Calculated properties

At the r2SCAN meta-GGA level, Cu$_5$Zr$_{12}$N$_{18}$(0001) (P-62m, #189) shows an E$_{vac}$ − E$_F$ of 5.4 eV. At the HSE06 hybrid DFT level, RaSrTa2O7 (Immm) shows a magnetic moment of 0.0 Bohr magnetons per atom. According to HSE06 hybrid DFT, HgCdSi2As4 (I-4) has a calculated smallest direct band-gap energy E$_g$,dir of 0.95 eV. According to r2SCAN+rVV10, Ga$_4$AsPS$_3$ (Pca2$_1$, #29) has a rigidity modulus of 32 GPa and a tensile modulus of 79 GPa. According to r2SCAN meta-GGA, Ca$_3$Ag$_8$BeV$_{16}$O$_{48}$(101) (P1, #1) has a surface energy σ of 0.5 J m⁻². At the optB86b-vdW level, Bi$_5$HfO$_7$(NO$_3$)$_4$F (P1, #1) (remark: with spin-orbit coupling) shows an energy relative to the most stable decomposition products of 41 meV atom⁻¹. According to r2SCAN+U+rVV10, Ni(NO$_3$)$_2$(110) (C2/c, #15) has a surface energy σ of 0.2 J m⁻². At the r2SCAN+rVV10 level, Mg2RuCl6 (0 0 1) (C2/m) shows a surface energy σ of 0.1 J m⁻². According to r2SCAN meta-GGA, Ba$_4$Ta$_2$Se$_9$ (C2/c, #15) has a ρ of 5.67 g/cm^3, an energy relative to the most stable decomposition products of 14 meV atom⁻¹ and a crystal binding energy relative to isolated atoms of 4.81 eV per atom. At the r2SCAN+rVV10 level, HfGeSe3 (Pnma) shows an atomic volume of 26 Å³/atom. At the r2SCAN+rVV10 level, InGa2AlO6 (Pna21) shows a rigidity modulus of 75 GPa and a tensile modulus of 198 GPa. According to r2SCAN meta-GGA, NaLiO (Pnma, #62) has a ΔH$_f$ of -1.6 eV per atom. At the r2SCAN meta-GGA level, NaLi$_{11}$Cu$_6$Sn$_5$Ge (P3m1, #156) shows a ρ of 5.18 g/cm^3, an energy relative to the most stable decomposition products of 26 meV atom⁻¹, a crystal binding energy relative to isolated atoms of 2.88 eV per atom and a DOS at the Fermi level of 0.27 per eV per atom. According to r2SCAN+rVV10, the (010) surface of RbErZnSe3 (Cmcm) has a surface energy σ of 0.4 J m⁻². According to G0W0 with spin-orbit coupling, Ca$_7$Ge$_9$O$_{24}$ (P1, #1) has a calculated band-gap energy of 3.6 eV. At the r2SCAN meta-GGA level, Ba$_4$GeO (I4mm, #107) shows a ρ of 4.44 g/cm^3, a crystal binding energy relative to isolated atoms of 3.66 eV per atom and a DOS at the Fermi level of 0.26 per eV per atom.